Computed values

When tetragonal AlInN2 (space group P-4m2) (ε_[100] = +3%, uniaxial) is calculated with PBEsol+D4, the average volume per atom is 13 A^3/atom.

We ran PBEsol+D3(BJ) on rhombohedral CsIF6 (space group R-3m) and found that its average volume per atom is 19 A^3/atom.

When trigonal Sn4ZrS5Se5 (space group P3m1) is calculated with r2SCAN+D3(BJ), the average volume per atom is 25 A^3/atom.

We ran PBEsol on monoclinic ScAlN2 (space group C2/m) and found that its average volume per atom is 11 A^3/atom.

We ran BLYP on tetragonal NiAg2Si (space group I4/mmm) and found that its average volume per atom is 16 A^3/atom.

When hexagonal GaAlSe2 (space group P-6m2) is calculated with LDA, the average volume per atom is 24 A^3/atom.

We ran LDA on Tl2ZnGeS4 (space group I-42m) and found that its average volume per atom is 22 A^3/atom.

We ran SevenNet-0 (machine-learned potential) on orthorhombic Ga2Al3P4As (space group Imm2) (-2.4% (010) biaxial strain) and found that its average volume per atom is 21 A^3/atom.